Calculated properties

PBEsol gives Br substituting for O in geikielite (magnesium metatitanate) (1 out of 24) a theoretical largest spacing between adjacent energy levels near the Fermi level of 2.844 eV and a theoretical HOMO-LUMO gap of 0.392 eV. When undoped MgTiO3 (R-3) is measured, the band gap is 3.7 eV (298 K).
PET-MAD-S 1.6 (machine-learned potential) gives an AgAl5Ti4(110) slab [P4/mmm, No. 123] (6.0 Å slab) a surface formation energy of 1.73 J/m².
r2SCAN gives Si substituting for Ge in As3Ge3La10 [P-62m, No. 189] (1 out of 6) a lattice parameter a of 9.086 Å, a c of 6.638 Å, a mean dopant-site bond length (CN = 9) of 3.290 Å and a relative change in volume per atom of -0.141 %.
PBEsol gives an Al2LaY(110) slab [P4/mmm, No. 123] (10.3 Å slab) a vacuum work function of 3.00 eV.
HISS gives the (10-10) surface of Zr6AlAs2 [P-62m] (6.3 Å film) a vacuum work function of 3.62 eV.
N12 predicts that a NiPt2(100) slab [I4/mmm, No. 139] (6.8 Å slab) has a magnetic moment per atom of 0.47 Bohr magnetons per atom.
r2SCAN gives CoCuS2Y4 [Pm, No. 6] a volume of 21.1 Å^3/atom.
HSE06 predicts that the neutral Nb vacancy in MoNbSi [Pnma, No. 62] (24-atom cell, μ_i = μ_i(pure element)) (remark: doubtful: it includes the strain energy of another functional's geometry) has an energy of formation of 3.14 eV.
r2SCAN+D3(BJ) predicts that a 2D form of In4S3Se3 [Pm, No. 6] (2-layer) has an average nearest-neighbour interatomic distance of 2.557 Å, a thickness excluding van der Waals radii of 25.40 Å and an average interlayer spacing of 13.63 Å.
r2SCAN predicts that an In2La3Mg3Pd(10-10) slab [P-62m, No. 189] (6.6 Å slab) has a vacuum work function of 2.69 eV.
PBEsol predicts that the (100) surface of KZrF5 [Immm] (10.4 Å film) has an EA of 2.13 eV.
vdW-DF-cx gives GeSY [P4/nmm, No. 129] (remark: doubtful: it includes the strain energy of another functional's geometry) a heat of formation of -1.53 eV atom⁻¹.
BEEF-vdW gives the neutral Si vacancy (9-fold site) in HfMoSi4 [P4/mmm, No. 123] (cell size N_atoms = 24) a N(E) within ~0.4 eV of E_F of 0.392 states/eV per atom.
r2SCAN gives the neutral Ti vacancy (6-fold site) in NiSb4SnTi10 [C2, No. 5] (cell size N_atoms = 32) a N(E) within ~0.4 eV of E_F of 1.031 states/eV per atom.
r2SCAN gives AuHf4Zn3 [Pmm2, No. 25] a lattice parameter a of 3.300 Å, a b of 4.156 Å and a c of 10.79 Å.
PBEsol predicts that the (001) surface of PtBiSe [P213] (6.4 Å film) has a VBM depth below vacuum of 4.53 eV.
optB88-vdW predicts that GaPd9Sn2 [P4/mmm, No. 123] has a bulk elastic modulus of 144 GPa.
mBEEF gives Ag5La4Pd2 [P2/m, No. 10] a N(E) within ~0.4 eV of E_F of 0.663 states/eV per atom.
TM predicts that a MgRu2V(110) slab [P4/mmm, No. 123] (8.4 Å slab) has a vacuum work function of 4.57 eV.
MS0 predicts that PtS2Sc6 [P-62m, No. 189] has a theoretical band gap E_g of 0.00 eV.
HSE06 gives AgCl6Na2Tl [R3, No. 146] a theoretical largest spacing between adjacent energy levels near the Fermi level of 2.523 eV and a theoretical HOMO-LUMO gap of 2.347 eV.
SevenNet-0 (machine-learned potential) predicts that Ag5Ba2Mg5 [Pmmm, No. 47] has a G_Hill of 17.54 GPa, a Hill Young's modulus E_H of 46.11 GPa, an ω_max(Γ) of the simulation cell of 229.1 cm^-1, a Poisson's ratio (Hill) of 0.314, a polycrystalline longitudinal elastic wave velocity v_l of 3.543 km/s and a v_t (polycrystal) of 1.845 km/s.
optB86b-vdW predicts that Bi3SbSc2Te9 [P1, No. 1] has a theoretical largest spacing between adjacent energy levels near the Fermi level of 0.861 eV and a theoretical HOMO-LUMO gap of 0.861 eV.
HSE06 gives Mo substituting for Cu in copper(I) tetracyanoborate [P-43m, No. 215] (1 out of 4) (remark: doubtful: the run may have ended in a false, metastable or unconverged electronic or spin state) a theoretical largest spacing between adjacent energy levels near the Fermi level of 1.310 eV.
HSE12s predicts that PdS3Si [C2/m, No. 12] has a theoretical largest spacing between adjacent energy levels near the Fermi level of 2.527 eV and a theoretical HOMO-LUMO gap of 2.527 eV.
MACE-MPA-0 (machine-learned potential) gives a C2Ge2Si3Sn(110) slab [Fmm2, No. 42] (4.9 Å slab) a surface formation energy of 0.69 J/m².
PBEsol gives AlCu2Ni [P4/mmm, No. 123] a heat of formation of -0.30 eV atom⁻¹.
r2SCAN predicts that a Ga3InLa4(11-20) slab [R-3m, No. 166] (8.0 Å slab) (remark: doubtful: the cell's symmetry or starting geometry may have kept it from a lower structure) has a film thickness (nucleus to nucleus) of 6.021 Å.
BLYP gives neutral Ru on the Ag site in AgIrRu6 [P4/mmm, No. 123] (32-atom cell, μ_i = μ_i(pure element)) (remark: doubtful: it includes the strain energy of another functional's geometry) an energy of formation of -2.28 eV.
HSE06 gives CuS4Se4Zr4 [F-43m, No. 216] a theoretical band gap E_g of 0.00 eV.
TM predicts that the neutral Al vacancy (6-fold site) in AgAl5Co2Cu2 [Cm, No. 8] (cell size N_atoms = 30) (remark: doubtful: the average over energy may be far from the value at the Fermi level itself, and can even change the other way) has a N(E) within ~0.4 eV of E_F of 0.475 states/eV per atom.
PBEsol gives the (10-10) surface of La3FeAl3Si2 [P-62m] (6.1 Å film) a surface formation energy of 1.24 J/m².